DFT results

[HSE06 on r2SCAN geometries] amorphous InGaZnO4 of low density (5.24 g/cm³), O atom (bonded to 2 Ga and 1 Zn at 1.80 to 2.14 Å), defect-free, quenched sample 6 (remark: such values missed their lab check; a learned potential made the glass): quadrupole coupling C_Q of ¹⁷O = -4.00 MHz
[HSE06 on r2SCAN geometries] amorphous In-Ga-Zn oxide (In:Ga:Zn = 1:3:2), O atom (bonded to 1 In and 3 Zn; 2.82 Å from the defect) at interstitial H (charge -1; as a hydroxyl; nearest metals Ga at 2.4 Å, Zn at 2.6 Å, In at 2.9 Å, Zn at 3.0 Å and Zn at 3.0 Å) (remark: such values missed their lab check; a learned potential made the glass; metals trap two of the electrons, and in HSE06 such forms are almost never as stable as charge +1; includes a lasting rearrangement of the glass): quadrupole coupling C_Q of ¹⁷O = 1.71 MHz
[LAK on r2SCAN geometries] amorphous In-Ga-Zn-O (In:Ga:Zn = 1:1:2), O atom (bonded to 1 In and 3 Zn; 2.89 Å from the defect) at interstitial H (charge -1; as H on metal; nearest metals Zn at 1.6 Å, Zn at 1.9 Å, Zn at 2.6 Å, Ga at 2.8 Å and Zn at 3.2 Å) (remark: such values missed their lab check; a learned potential made the glass; usually not the lowest form at this charge; the sign means little, as η is near 1): quadrupole coupling C_Q of ¹⁷O = 2.62 MHz
[LAK on r2SCAN geometries] amorphous In-Zn-O with In:Zn = 1:3, O atom (bonded to 1 In and 3 Zn; 2.70 Å from the defect) at interstitial H (charge -1; as a hydroxyl; nearest metals Zn at 2.2 Å, Zn at 2.4 Å, Zn at 2.4 Å, Zn at 2.4 Å and Zn at 2.4 Å) (remark: such values missed their lab check; a learned potential made the glass; it may ionize in a larger cell; metals trap two of the electrons, and in HSE06 such forms are almost never as stable as charge +1): quadrupole coupling C_Q of ¹⁷O = -1.01 MHz
[r²SCAN] amorphous In2O3, O atom (bonded to 3 In; 3.96 Å from the defect) at interstitial H (charge -1; as a hydroxyl; nearest metals In at 2.3 Å, In at 2.6 Å, In at 2.7 Å, In at 2.8 Å and In at 3.0 Å) (remark: such values missed their lab check; a learned potential made the glass; it may ionize in a larger cell; metals trap two of the electrons, and in HSE06 such forms are almost never as stable as charge +1; includes a lasting rearrangement of the glass): quadrupole coupling C_Q of ¹⁷O = -3.22 MHz, field-gradient asymmetry η = 0.73
[LAK on r2SCAN geometries] amorphous In-Ga-Zn-O (In:Ga:Zn = 5:1:6), O atom (bonded to 2 In, 1 Ga and 1 Zn; 2.22 Å from the defect) at interstitial H (charge -1; as a hydroxyl; nearest metals Zn at 2.4 Å, Zn at 2.5 Å, In at 2.6 Å, In at 2.6 Å and In at 3.1 Å) (remark: such values missed their lab check; a learned potential made the glass; it may ionize in a larger cell; metals trap two of the electrons, and in HSE06 such forms are almost never as stable as charge +1; includes a lasting rearrangement of the glass): quadrupole coupling C_Q of ¹⁷O = 2.67 MHz
[LAK on r2SCAN geometries] amorphous In-Ga-Zn-O (In:Ga:Zn = 1:3:6), O atom (bonded to 1 Ga and 3 Zn; 3.18 Å from the defect) at an O vacancy holding one H (charge +1; as H on metal; the missing O was bonded to 1 Ga and 3 Zn; nearest metals Ga at 1.7 Å, Zn at 2.1 Å, Zn at 2.4 Å, Zn at 2.8 Å and Zn at 3.3 Å) (remark: such values missed their lab check; a learned potential made the glass): quadrupole coupling C_Q of ¹⁷O = -2.94 MHz
[r²SCAN] amorphous In-Ga-Zn-O (In:Ga:Zn = 1:1:4), O atom (bonded to 1 In and 2 Zn; 3.69 Å from the defect) at interstitial H (charge -1; as a hydroxyl; nearest metals Zn at 2.4 Å, Zn at 2.4 Å, Ga at 3.1 Å, In at 3.4 Å and Ga at 3.4 Å) (remark: such values missed their lab check; a learned potential made the glass; metals trap two of the electrons, and in HSE06 such forms are almost never as stable as charge +1): quadrupole coupling C_Q of ¹⁷O = 4.72 MHz, field-gradient asymmetry η = 0.57
[HSE06 on r2SCAN geometries] amorphous In-Zn oxide (In:Zn = 1:2), O atom (bonded to 1 In and 3 Zn at 1.95 to 2.32 Å), defect-free, quenched sample 1 (remark: such values missed their lab check; a learned potential made the glass): quadrupole coupling C_Q of ¹⁷O = -1.92 MHz
[LAK on r2SCAN geometries] amorphous In-Ga-Zn-O (In:Ga:Zn = 2:1:2), O atom (bonded to 1 In and 3 Ga; 2.95 Å from the defect) at an O vacancy (charge 0; the missing O was bonded to 1 In, 1 Ga and 1 Zn; nearest metals Ga at 1.6 Å, Zn at 1.6 Å, In at 2.0 Å, In at 3.5 Å and Ga at 3.6 Å) (remark: such values missed their lab check; a learned potential made the glass): quadrupole coupling C_Q of ¹⁷O = -2.25 MHz
[HSE06 on r2SCAN geometries] amorphous Ga-Zn oxide (Ga:Zn = 2:1), O atom (bonded to 2 Ga and 1 Zn; 3.02 Å from the defect) at an O vacancy holding one H (charge +1; as H on metal; the missing O was bonded to 3 Ga; nearest metals Ga at 1.9 Å, Ga at 2.4 Å, Ga at 2.6 Å, Ga at 3.0 Å and Zn at 3.3 Å) (remark: such values missed their lab check; a learned potential made the glass; includes a lasting rearrangement of the glass): quadrupole coupling C_Q of ¹⁷O = -5.52 MHz
[r²SCAN] amorphous In-Ga-Zn-O (In:Ga:Zn = 2:1:3), O atom (bonded to 1 In and 3 Zn at 1.97 to 2.18 Å), defect-free, quenched sample 1 (remark: such values missed their lab check; a learned potential made the glass): quadrupole coupling C_Q of ¹⁷O = -2.18 MHz, field-gradient asymmetry η = 0.62
[HSE06 on r2SCAN geometries] amorphous In-Ga-O with In:Ga = 1:5, O atom (bonded to 1 In and 2 Ga; 3.76 Å from the defect) at interstitial H (charge +1; as a hydroxyl; nearest metals Ga at 2.4 Å, Ga at 2.5 Å, In at 2.7 Å, Ga at 2.8 Å and Ga at 3.0 Å) (remark: such values missed their lab check; a learned potential made the glass): quadrupole coupling C_Q of ¹⁷O = 4.19 MHz
[HSE06 on r2SCAN geometries] amorphous In-Ga-Zn-O (In:Ga:Zn = 4:1:1), O atom (bonded to 3 In; 3.88 Å from the defect) at an O vacancy holding two H (charge +2; as one H on metal and a hydroxyl; the missing O was bonded to 2 In, 1 Ga and 1 Zn; nearest metals In at 1.6 Å, Ga at 2.4 Å, In at 2.5 Å, Zn at 2.8 Å and In at 3.7 Å) (remark: such values missed their lab check; a learned potential made the glass): quadrupole coupling C_Q of ¹⁷O = 4.19 MHz
[r²SCAN] amorphous In-Ga-O with In:Ga = 2:1, O atom (neighbours Ga at 1.91 Å (which has 4 O), Ga at 1.98 Å (5 O), In at 2.27 Å (6 O), In at 2.40 Å (3 O); 2.51 Å from the defect) at an O vacancy holding one H (charge -1; as H on metal; the missing O was bonded to 2 In and 1 Ga; nearest metals In at 1.4 Å, In at 1.9 Å, Ga at 2.2 Å, In at 3.4 Å and In at 3.4 Å) (remark: such values missed their lab check; a learned potential made the glass; metals trap two of the electrons, and in HSE06 such forms are almost never as stable as charge +1): quadrupole coupling C_Q of ¹⁷O = -4.43 MHz, field-gradient asymmetry η = 0.59
[r2SCAN with semicore states] amorphous In-Ga-Zn oxide (In:Ga:Zn = 4:2:3), O atom (bonded to 3 In and 1 Zn at 2.06 to 2.20 Å), defect-free, quenched sample 5 (remark: such values missed their lab check; a learned potential made the glass): quadrupole coupling C_Q of ¹⁷O = -1.05 MHz
[HSE06 on r2SCAN geometries] amorphous In-Ga-Zn-O (In:Ga:Zn = 2:2:1), O atom (bonded to 2 In, 1 Ga and 1 Zn at 1.97 to 2.21 Å), defect-free, quenched sample 3 (remark: such values missed their lab check; a learned potential made the glass): quadrupole coupling C_Q of ¹⁷O = 1.84 MHz
[HSE06 on r2SCAN geometries] amorphous In-Ga-Zn-O (In:Ga:Zn = 3:1:1), O atom (bonded to 2 Ga and 1 Zn; 3.53 Å from the defect) at an O vacancy (charge +2; the missing O was bonded to 2 In and 2 Zn; nearest metals Zn at 2.2 Å, Zn at 2.7 Å, In at 2.9 Å, Ga at 3.1 Å and Ga at 3.1 Å) (remark: such values missed their lab check; a learned potential made the glass): quadrupole coupling C_Q of ¹⁷O = 5.10 MHz
[r2SCAN with semicore states] amorphous Ga-Zn-O with Ga:Zn = 1:2, O atom (bonded to 1 Ga and 2 Zn at 1.81 to 1.95 Å) (the higher in coupling of 2 such), defect-free, quenched sample 1 (remark: such values missed their lab check; a learned potential made the glass): quadrupole coupling C_Q of ¹⁷O = 4.73 MHz
[HSE06 on r2SCAN geometries] amorphous In-Ga-Zn-O (In:Ga:Zn = 1:2:1), O atom (bonded to 1 In and 2 Ga; 3.63 Å from the defect) (the higher in coupling of 2 such) at an O vacancy holding two H (charge 0; as two H on metals; the missing O was bonded to 1 Ga and 3 Zn; nearest metals Zn at 1.7 Å, Zn at 1.9 Å, Zn at 1.9 Å, Ga at 2.4 Å and In at 3.5 Å) (remark: such values missed their lab check; a learned potential made the glass; includes a lasting rearrangement of the glass): quadrupole coupling C_Q of ¹⁷O = 6.30 MHz
[r²SCAN] amorphous In-Zn-O with In:Zn = 5:1, O atom (bonded to 2 In and 1 Zn; to 3 In and 1 Zn without the defect; 3.12 Å from the defect) at an O vacancy holding one H (charge +1; as H on metal; the missing O was bonded to 1 In and 2 Zn; nearest metals In at 1.8 Å, Zn at 2.1 Å, Zn at 2.7 Å, In at 3.6 Å and In at 3.6 Å) (remark: such values missed their lab check; a learned potential made the glass): quadrupole coupling C_Q of ¹⁷O = 4.51 MHz, field-gradient asymmetry η = 0.58
[LAK on r2SCAN geometries] amorphous-phase Ga2O3, O atom (bonded to 3 Ga; 3.30 Å from the defect) at interstitial H (charge -1; as H on metal; nearest metals Ga at 1.5 Å, Ga at 2.9 Å, Ga at 2.9 Å, Ga at 3.0 Å and Ga at 3.0 Å) (remark: such values missed their lab check; a learned potential made the glass; usually not the lowest form at this charge; includes a lasting rearrangement of the glass): quadrupole coupling C_Q of ¹⁷O = 4.75 MHz
[r²SCAN] amorphous In-Ga-Zn-O (In:Ga:Zn = 5:1:3), O atom (bonded to 2 In, 1 Ga and 1 Zn; 2.84 Å from the defect) at interstitial H (charge +1; as a hydroxyl; nearest metals Zn at 2.2 Å, Ga at 2.5 Å, In at 2.7 Å, In at 2.7 Å and In at 2.7 Å) (remark: such values missed their lab check; a learned potential made the glass; the structure isn't a minimum in HSE06): quadrupole coupling C_Q of ¹⁷O = 2.77 MHz, field-gradient asymmetry η = 0.16
[r2SCAN with semicore states] amorphous Ga-Zn-O with Ga:Zn = 1:5, O atom (bonded to 4 Zn at 1.89 to 2.10 Å), defect-free, quenched sample 1 (remark: such values missed their lab check; a learned potential made the glass; the sign means little, as η is near 1): quadrupole coupling C_Q of ¹⁷O = -2.50 MHz